Computed values

Within r²SCAN+D3(BJ), AgO$_{3}$Te (space group C2/m) is found to have an avg. distance from Te to its 3 NNs of 1.897 Å.
Within r²SCAN+D3(BJ), In2Ga4TeS3Se2 (space group Cm) is found to have an avg. distance from Te to its 3 NNs of 2.642 Å and an avg. distance from S to its 3 NNs of 2.441 Å.
Within r²SCAN+D3(BJ), As$_{4}$S$_{5}$Te (space group Cm) is found to have an avg. distance from Te to its 3 NNs of 2.734 Å and an avg. distance from S to its 3 NNs of 2.511 Å.
Hf$_{5}$Se$_{2}$Te$_{6}$ (space group C2/m) was studied in DFT-r2SCAN, where its avg. distance from Te to its 3 NNs equals 2.896 Å and its avg. distance from Se to its 3 NNs equals 2.640 Å.
Within HSE06+D3, S$_{3}$Sc$_{8}$Se$_{6}$Te$_{3}$ (space group P2/m) is found to have an avg. distance from Te to its 3 NNs of 2.846 Å and an avg. distance from S to its 3 NNs of 2.591 Å.
Within r²SCAN+D3(BJ), Pd$_{3}$PtSe$_{4}$Te$_{4}$ (space group Cm) is found to have an avg. distance from Te to its 3 NNs of 2.655 Å and an avg. distance from Se to its 3 NNs of 2.587 Å.
Within r²SCAN+D3(BJ), S$_{4}$TaTe$_{2}$W$_{2}$ (space group Cm) is found to have an avg. distance from Te to its 3 NNs of 2.754 Å.
Within r²SCAN+D3(BJ), S$_{5}$Te$_{3}$W$_{4}$ (space group Pm) is found to have an avg. distance from Te to its 3 NNs of 2.782 Å and an avg. distance from S to its 3 NNs of 2.435 Å.
PdPt$_{2}$Se$_{5}$Te (space group Cm) was studied in r²SCAN+D3(BJ), where its avg. distance from Te to its 3 NNs equals 2.649 Å and its avg. distance from Se to its 3 NNs equals 2.532 Å.
Se$_{2}$Te$_{4}$V$_{3}$ (space group Cm) was studied in r²SCAN+D3(BJ), where its avg. distance from Te to its 3 NNs equals 2.675 Å and its avg. distance from Se to its 3 NNs equals 2.492 Å.
Within r²SCAN+D3(BJ), HfSSe$_{3}$Te$_{2}$Zr$_{2}$ (space group Cm) is found to have an avg. distance from Te to its 3 NNs of 2.893 Å and an avg. distance from S to its 3 NNs of 2.558 Å.
Pt$_{4}$Se$_{5}$Te$_{3}$ (space group Pm) was studied in DFT-PBEsol, where its avg. distance from Te to its 3 NNs equals 2.663 Å and its avg. distance from Se to its 3 NNs equals 2.552 Å.
Ta3Te2Se4 (space group Cm) was studied in r²SCAN+D3(BJ), where its avg. distance from Te to its 3 NNs equals 2.815 Å and its avg. distance from Se to its 3 NNs equals 2.599 Å.
Within r²SCAN+D3(BJ), Sb4TeSe5 (space group Cm) is found to have an avg. distance from Te to its 3 NNs of 2.963 Å and an avg. distance from Se to its 3 NNs of 2.864 Å.
Within r²SCAN+D3(BJ), Bi$_{5}$S$_{7}$SbTe$_{2}$ (space group Cm) is found to have an avg. distance from Te to its 3 NNs of 2.993 Å and an avg. distance from S to its 3 NNs of 2.816 Å.
Within DFT-r2SCAN, Ir$_{2}$K$_{2}$SeTe$_{3}$ (space group Cm) is found to have an avg. distance from Te to its 3 NNs of 2.679 Å and an avg. distance from Se to its 3 NNs of 2.619 Å.